When a surface O atom (bonded to 2 Si, and to Hf of the adsorbate; 2.3 Å below the adsorbate-free surface's top heavy atom) beside intact adsorbed Hf(OMe)4 on amorphous SiO2 bearing 4.1 OH groups per square nanometer (areal coverage of 0.69 per square nanometer) is calculated with r2SCAN+rVV10 (remark: one small patch, and a learned potential made the glass; the surface is metastable, as it has a lower form), the shortest O–Si bond length is 1.66 angstrom, the maximum bond distance r_max(O–Si) is 1.73 angstrom and the substrate–adsorbate bond distance d(O–Hf) is 2.35 angstrom.